First-principles data

We ran r²SCAN with HSE06 band edges on Si on Ga's site in zinc-blende GaAs in F-43m (in the growth that favours it most, with chemical potentials relative to the elements of -0.16 eV for Si and -0.82 eV for Ga) (remark: not checked against measurements) and found that its formation energy with Fermi level at valence band top (charge +1) is -0.33 eV, its formation energy with Fermi level at valence band top (charge -1) is 3.07 eV and its formation energy with Fermi level in mid gap is 0.35 eV.
When a C atom (bonded to 3 H and C; one of 2 alike) of intact adsorbed HNEt2 on amorphous Al2O3 bearing 7.2 OH groups per square nanometer (coverage 0.90 × 10¹⁴ cm⁻²) is calculated with HSE06 ΔSCF on r²SCAN+rVV10 geometries (remark: one small patch, and a learned potential made the glass; the surface is metastable, as it has a lower form), the core-level C 1s binding energy (from the vacuum level of the adsorbate-free surface, calibrated to one measured line) is 290.41 eV.
We ran HSE06-D3(BJ)//r²SCAN+rVV10 on the etch reaction LaF3(s) + DME(g) → LaF3(DME)(g) (DME = 1,2-dimethoxyethane) of LaF3 (bulk) in P-3c1 (remark: only r2SCAN+rVV10 has a lab check's verdict) and found that its overall reaction energy per atom removed is 2.98 eV.
We ran PBEsol on indium as a solute on the (111) face of Pd in Fm-3m (unreconstructed vicinal (557) surface, A-type steps, terrace width 13.4 Å, one In per 8.2 Å of step length, relative to In substituting for a surface Pd atom at the terrace center) (remark: not checked against measurements) and found that its site energy (in place of a step-edge Pd atom) is -0.03 eV, its site energy (in place of a top-layer Pd atom at the step's foot) is 0.11 eV, its site energy (attached to the step as an adatom, with the extra Pd atom at the bulk's energy) is 0.26 eV and its site energy (as an adatom on the terrace, with the extra Pd atom at the bulk's energy) is 1.07 eV.
We ran r²SCAN+rVV10 in VASP on H2O/diamond(111) with 1 ML of H atop the surface C atoms (1.14 intact molecules per nm²) (remark: not checked against measurements) and found that its adsorption energy (negative if bound) is -0.13 eV.
We ran scalar-relativistic r²SCAN on an isolated pair of neutral Kr and Xe atoms (lowest electronic state found, spin-unrestricted) and found that its expectation value of S² (2.2 Å apart) is 0.00, its expectation value of S² (2.4 Å apart) is 0.00, its expectation value of S² (2.6 Å apart) is 0.00, its expectation value of S² (2.8 Å apart) is 0.00, its expectation value of S² (3 Å apart) is 0.00 and its expectation value of S² (3.25 Å apart) is 0.00.
We ran LAK on r²SCAN geometries on an O atom (bonded to 2 Ga and 1 Zn at 1.83 to 1.92 Å) in amorphous In-Ga-Zn-O (In:Ga:Zn = 1:4:1) (pristine, quenched model 1) (remark: such values missed their lab check; a learned potential made the glass) and found that its quadrupole coupling C_Q of ¹⁷O is 4.57 MHz.
When an O atom (neighbours Ga at 1.87 Å (which has 4 O), Ga at 1.92 Å (4 O), In at 2.11 Å (5 O); 2.56 Å from the defect) at an O vacancy (charge +2; the missing O was bonded to 2 In and 2 Ga; nearest metals Ga at 2.2 Å, In at 2.3 Å, Ga at 2.3 Å, In at 2.7 Å and Zn at 3.0 Å) in a-InGaZnO4 is calculated with r²SCAN (remark: not checked against measurements; a learned potential made the glass; includes a lasting rearrangement of the glass; without the cell's charged background, about 0.2 eV higher per unit of positive charge; with the core hole its sign may differ), the initial-state O 1s binding-energy shift (relative to its element's mean in the defect-free film) is 0.76 eV and the initial-state O 1s binding-energy shift (relative to the same atom without the defect) is 0.82 eV.
When Si-doped polar orthorhombic (Pca2_1) Hf0.5Zr0.5O2 with Si on 3.12% of the cation sites and uncompensated vacancies on 3.12% of the O sites (no applied stress, one SQS realization with cell contents Zr16Hf15SiO62) is calculated with HSE06 (remark: not checked against measurements), the Hill bulk modulus is 194 GPa and the Hill shear modulus is 105 GPa.
When a single Ru adatom on the W_0.75Co_0.25 top layer of W(110) is calculated with transition-state theory on r²SCAN+rVV10 with PBEsol's prefactor (remark: not checked against measurements; the program warned about an electronic state; the added element's arrangement is assumed), the rate per path of hopping in the easiest direction (25 °C) is 0.00029 s⁻¹, the rate per path of hopping in the easiest direction (100 °C) is 0.46 s⁻¹, the rate per path of hopping in the easiest direction (250 °C) is 2000 s⁻¹ and the rate per path of hopping in the easiest direction (400 °C) is 210000 s⁻¹.
When a two-atom system of uncharged Sb and W in free space (pair energy minus the sum of the isolated-atom energies, lowest state found) is calculated with scalar-relativistic ωB97M-V (remark: not checked against measurements), the interaction energy (0.4 Å apart) is 8261.0 eV, the interaction energy (0.45 Å apart) is 5703.6 eV, the interaction energy (0.5 Å apart) is 4065.4 eV, the interaction energy (0.6 Å apart) is 2218.3 eV, the interaction energy (0.7 Å apart) is 1269.7 eV and the interaction energy (0.8 Å apart) is 747.8 eV.
We ran HSE06//r²SCAN+rVV10 on the reaction OH(surface) + HBr(g) → Br(surface) + H2O(g) on restructured hydroxylated hexagonal La2O3(0001) carrying OH, following ligand exchange of 5.0 OH nm⁻² for Br (1.20 nm² slab cell) (remark: not checked against measurements; a rebuilt layer, which a real surface needn't reach) and found that its mean reaction energy (from zero up to this coverage) is -0.88 eV and its mean reaction energy (from 2.5 per nm² up to this coverage) is -0.56 eV.
We ran PBEsol on the surface step with line direction [1-10] on the (110) plane of MoSi2 (C11b structure, unreconstructed, one layer high, from the vicinal (2 2 -1) surface with terraces 15.6 Å wide, second lowest-energy edge termination in PBEsol at midway chemical potentials, whose least coordinated atom is Si with 5 neighbours, stoichiometric, mean over the Mo atoms with 8 neighbours within 3.13 Å) and found that its outward displacement from the bulk site (normal to the vicinal surface) is -0.09 Å, its mean change in its bond lengths from the bulk is -1.1 % and its centre of its occupied d states (relative to the Fermi level) is -2.37 eV.
We ran HSE06 on r²SCAN+rVV10 geometries on the 180° ferroelectric domain wall parallel to (010) in the polar orthorhombic (Pca2_1) phase of Hf0.5Zr0.5O2 (with the tetragonal pattern reversed and the polar layers in register, which is locally Pbca, cations ordered in planes that alternate along c, at -2% biaxial strain across the polar axis) (remark: not checked against measurements) and found that its calculated band gap (of a single domain, on the supercell's k-mesh) is 5.64 eV, its calculated band gap (with the walls, on the supercell's k-mesh) is 5.62 eV, its valence band edge relative to a single domain's is -0.01 eV and its conduction band edge relative to a single domain's is -0.04 eV.
We ran harmonic transition-state theory on r²SCAN+rVV10//rev-vdW-DF2 on the reaction OH* → H* + O* on Ir(211) (remark: the same calculation in rev-vdW-DF2 missed its lab check on barriers) and found that its log10 of the forward rate constant in s⁻¹ (200 °C) is 4.1, its log10 of the forward rate constant in s⁻¹ (300 °C) is 5.6, its log10 of the forward rate constant in s⁻¹ (400 °C) is 6.7 and its log10 of the backward rate constant in s⁻¹ (300 °C, per site at unit coverages) is 2.0.
We ran ωB97X-D3(BJ) on gaseous In(CH2SiMe3)Cl2⁻ (doublet, anion of: dichloro(trimethylsilylmethyl)indium) and found that its In-C distance (center to ligand) is 2.202 Å, its shortest In-Cl distance (center to ligand) is 2.464 Å, its longest In-Cl distance (center to ligand) is 2.469 Å, its smallest C-In-Cl angle is 103 degrees, its largest C-In-Cl angle is 110 degrees and its Cl-In-Cl angle is 105 degrees.